When C14H34N4O4 (P-1) is calculated with r2SCAN+rVV10, the slope of E_g versus pressure is 18.9 meV/GPa, the calculated band gap volume deformation potential is -0.26 eV, the calculated logarithmic volume derivative of the minimum direct bandgap is 0.07 eV and the B is 13.8 GPa.
We ran DFT-r2SCAN on Sr2PdPtZn intermetallic (Imm2) and found that its imaginary dielectric function ε_2 (interband only) at 3 eV is 7.2 and its imaginary dielectric function ε_2 (interband only) at 5 eV is 4.7.
We ran DFT-r2SCAN on Pd3PtAu2 (P4/mmm) and found that its Pd–Pt nearest-neighbor distance is 2.76 Å, its distance between nearest gold atoms is 2.82 Å and its distance between nearest palladium atoms is 2.82 Å.
We ran DFT-r2SCAN on WMoNiP3 (C2/m) and found that its C11 is 390 GPa, its C12 is 133 GPa, its C13 is 128 GPa, its C22 is 275 GPa, its C23 is 157 GPa and its C33 is 390 GPa.
We ran DFT-r2SCAN on V3W5 intermetallic (P4/mmm) (remark: metallic, and in good metals electrons carry most of the heat) and found that its electronic thermal conductivity LσT at room temperature (Wiedemann–Franz) is 140 W/m-K, its bulk/shear modulus ratio is 2.76, its longitudinal sound velocity is 5.20 km s⁻¹, its transverse wave speed c_T is 2.57 km s⁻¹, its v_m is 2.89 km s⁻¹, its Debye characteristic temperature is 350 K and its κ_min is 0.95 W/m-K.
Experimentally, KFeS2 (C2/c) has a density of 2.563 g/cm³. We ran DFT-r2SCAN on the potassium iron sulfide KFeS2 (C2/c) and found that its modulus of rigidity is 11.2 GPa, its Young modulus is 28.6 GPa, its Poisson ratio (ν) is 0.27, its mass density is 2.64 g/cm3, its B is 19.6 GPa and its universal elastic anisotropy (A_U) is 1.8.
We ran DFT-r2SCAN on Na2CoTe2F (P-3m1) and found that its L* (CIELAB colour) is 66, its CIELAB a* is 2, its CIELAB yellow-blue coordinate b* is 11 and its C* value in CIELAB color space is 11.
We ran r2SCAN + spin-orbit coupling on AgRbPo (P63/mmc) and found that its r2SCAN gap with SOC is 0.00 eV.
We ran r2SCAN+rVV10 on the silver gallium telluride AgGaTe2 (P21/c) and found that its V_zz(Ag) is 4.80 ×10²¹ V/m², its η of the EFG at Ag is 0.27, its V_zz(Ga) is 1.99 ×10²¹ V/m², its η of the EFG at Ga is 0.73, its absolute value of the nuclear quadrupole coupling constant of gallium is 8.22 MHz and its frequency of the uppermost Ga NQR line is 4.46 MHz.
We ran DFT-r2SCAN on Nb14RuIr (Cmmm) and found that its density of states at the Fermi energy is 0.84 per eV per atom.
When BaBeO2 (P3121) is calculated with DFT-r2SCAN, the ab-plane effective electron mass is 2.0 m_0 and the electron effective mass along [001] is 4.5 m_0.
When the hafnium silicide Hf5Si3 (P63/mcm) is calculated with DFT-r2SCAN, the average Bader volume of Hf is 15.9 Å^3 and the average Bader volume of Si is 22.5 Å^3.
When C10H8Br2N2Pd (C2/c) is calculated with DFT-HSE06, the calculated energy band gap is 3.1 eV.
When Zr2Mn3Ni4 intermetallic (C2/m) is calculated with DFT-r2SCAN, the C44 is 83.1 GPa, the C55 is 30.5 GPa, the C66 is 67.0 GPa, the C15 is -16.6 GPa, the C25 is 24.2 GPa and the C35 is 6.6 GPa.
When the calcium scandium hafnium sulfide CaSc2HfS6 (R3) is calculated with DFT-r2SCAN, the ab-plane effective electron mass is 4.0 m_0 and the electron effective mass along [001] is 1.6 m_0.
When CaY2Pd3Al3 intermetallic (Amm2) is calculated with DFT-r2SCAN, the Ca 3d partial density of states at the Fermi level per eV per Ca atom is 0.39, the Y 4d partial density of states at the Fermi level per eV per Y atom is 0.83, the Pd 4d partial density of states at the Fermi level per eV per Pd atom is 0.19 and the Al 3p partial density of states at the Fermi level per eV per Al atom is 0.63.